crystal  symmetry  case  theory  remark  result  experiment
InGa6P4Sb3  Cm, no. 8  under uniaxial strain of +0.5% in the [010] direction  DFT (r2SCAN)  -  onset of strong absorption (10 per μm) 1.991 eV; reflectance at 589 nm 38.80 %; refractive index at 589 nm 4.206; extinction coefficient at 589 nm 0.623; refractive index at 193 nm 1.113; extinction coefficient at 193 nm 2.606  -
VOBr2  Immm, no. 71  non-spin-polarized  r2SCAN+D3(BJ)  -  density of states within about 0.4 eV of the Fermi level 0.632 states/eV per atom; energy relative to the ferromagnetic start 458.2 meV per V atom  -
ZnMoO4  C2/c, no. 15  -  DFT (LDA)  doubtful  hole mass (harmonic mean over directions) 1.498 m_e  -
Zr2CrWTa4C8  P-1, no. 2  under biaxial strain of +3% in the (001) plane, other dimensions fixed  PBEsol+DMFT  -  largest lasting moment of a d shell in the paramagnet 2.098 μB; largest instantaneous moment of a d shell 2.686 μB  -
TiCo  Pm-3m, no. 221  under uniaxial strain of -2.4% in the [111] direction  DFT-PBEsol  -  lattice constant a 2.929 Å; density 7.065 g/cm³; mean distance to the nearest neighbour 2.481 Å; shortest distance from Ti to its first shell of neighbours 2.481 Å; longest distance from Ti to its first shell of neighbours 2.554 Å; mean transverse strain 0.831 %  unstrained TiCo (CsCl type, Pm-3m): a = 2.995 Å
Y2NiPdAs2  Pmc21, no. 26  under uniaxial strain of +1.6% in the [010] direction  DFT (r2SCAN)  -  longest distance from Ni to its first shell of neighbours 2.341 Å; mean transverse strain -0.631 %  -
2H-NbS2  P63/mmc, no. 194  -  rVV10  -  formation energy -1.16 eV per atom  NbS2 (phase not stated): formation enthalpy -356 kJ/mol (298.15 K)
CuCrCl3Br  P1  -  DFT-PBEsol  not the ground state  computed band gap 0.26 eV  -
BiO2  C2/c  -  PET-OMat-S (machine-learned potential)  -  shear modulus (Hill average) 33.74 GPa; Young's modulus (Hill average) 86.42 GPa; Poisson's ratio (Hill average) 0.281; longitudinal speed of sound in a polycrystal 3.516 km/s; transverse speed of sound in a polycrystal 1.941 km/s; elastic Debye temperature 261.7 K  -
orthorhombic CaZrO3  Pnma  +1.6% uniaxial strain along [010], other dimensions held  rigid-ion Morse (force field)  -  energy relative to the unstrained cell 3.461 meV/atom; uniaxial stress, positive in tension 5.254 GPa  -
SnSe  P21/m  -3% uniaxial strain along [100], other dimensions held  vdW-DF-C09  doubtful: the gap is so narrow that the bands may be inverted  hole mass (harmonic mean over directions) 0.100 m_e  unstrained SnSe (orthorhombic, distorted NaCl, Pnma): hole mass 0.15 m_e
Co2CuAl  P4/mmm, no. 123  -  DFT-PBEsol  -  elastic constant C12 156.2 GPa; elastic constant C13 169.2 GPa; elastic constant C33 209.0 GPa; elastic constant C44 141.6 GPa; largest spin moment on one atom 0.989 μB; Poisson's ratio (Hill average) 0.324  -